Formula & Space group & System & Method & Remark & Result \\
\hline
AlGaNP & R3m & - & r2SCAN meta-GGA & - & calculated E_LUMO − E_HOMO 0.000 eV \\
Mo2S6W & Cm & isolated sheet, 2 layers & PBE+D3(BJ) & doubtful & CBM depth below vacuum 4.18 eV \\
ordered Hf0.5Zr0.5Se2(100) surface & I-4m2 & 7.9 Å film & GGA-PBEsol & - & average nearest-neighbor distance 2.547 Å; min. internuclear distance 2.473 Å \\
C2TaTi(11-20) surface & R-3m & 7.7 Å film & GGA-PBEsol & - & average nearest-neighbor distance 2.097 Å; separation of the film's two opposite outermost atomic planes 6.291 Å; min. internuclear distance 2.019 Å \\
thallium(I) oxide (Tl2O) & R-3m & isolated sheet, 2 layers & r²SCAN+rVV10 & - & electron effective mass 0.16 mₑ \\
YSc2N3 & P-3m1 & - & GGA-PBEsol & - & cell volume per atom 12.2 A^3/atom \\
Cd2HgTe3 & I-4m2 & (100) surface, 4.7 Å film & DFT-LDA & - & valence band maximum below the vacuum level 5.45 eV \\
NbRu2Ti(110) surface & P4/mmm & 6.5 Å film & GGA-PBEsol & - & γ_surf 2.56 J/m² \\
N2OTi2 & Cmc21 & - & HSE06 hybrid DFT & doubtful: the cells may differ in a second way, such as a distortion that only some of them made, so their differences needn't come from the stated change & calculated band-gap energy 3.18 eV \\
HfTiC2 & R-3m & Nb substituting for Hf, 25% Nb & r2SCAN meta-GGA & - & density of states N(E) averaged over approximately EF ± 0.4 eV 0.167 states/eV per atom \\
AgC2KMo2 & P-6m2 & - & GGA-PBEsol & - & elastic constant C33 214.5 GPa; elastic constant C44 37.49 GPa \\
GaBSb2 & R3m & (11-20) surface, 6.1 Å film & GGA-PBE & - & average nearest-neighbor distance 2.260 Å; separation of the film's two opposite outermost atomic planes 4.755 Å; min. internuclear distance 1.729 Å \\
ordered Hf0.5Zr0.5SnS4 & Pm & isolated sheet, 2 layers & PET-OMAD-S+D3(BJ) (machine-learned potential) & - & cleavage energy Ecl 0.59 J/m² \\
Pt6Si3Ge & C2/m & - & PET-OMat-S (machine-learned potential) & - & formation enthalpy -0.61 eV/atom \\
O2PbSn & I-4m2 & - & HSE06 hybrid DFT & - & calculated band-gap energy 1.18 eV \\
Ge2NiRu(100) surface & P21 & 4.8 Å film & MACE-MPA-0 (machine-learned potential) & - & γ_surf 1.21 J/m² \\